We ran TASK on an O vacancy with added H near the interface of amorphous HfO2 on amorphous SiO2 (model 2) (0.3 Å into the amorphous HfO2 from interface 1) (remark: one site in one model; the same calculation in HSE06 missed its lab check) and found that its thermodynamic transition level ε(+1/-1) relative to the valence band maximum of amorphous HfO$_2$ is 4.10 eV. When V_O near the a-HfO$_2$/a-Al$_2$O$_3$ interface (depth in a-Al$_2$O$_3$ = 5.0 Å, relative to interface 1) is calculated with HSE06 (remark: one site in one model; a metastable level; includes a wider rearrangement of the stack; an unsure charge correction; this method missed its lab check), the thermodynamic transition level ε(+1/0) relative to the valence band maximum of amorphous HfO$_2$ is 3.24 eV.